## Pb<sub>4</sub>Al<sub>2</sub>AuZr<sub>8</sub>N<sub>4</sub> [No. 6]
DFT (PBEsol) results
calculated density: 8.70 g cm⁻³
energy above the lowest-energy combination of other phases: 132 meV per atom
DOS at the Fermi level: 0.42 per eV per atom

## trigonal Bi<sub>4</sub>LiS<sub>7</sub> [No. 164]
r²SCAN+rVV10 results
calculated density: 6.09 g cm⁻³
cohesive energy: 3.26 eV/atom
DOS at the Fermi level: 0.515 per eV per atom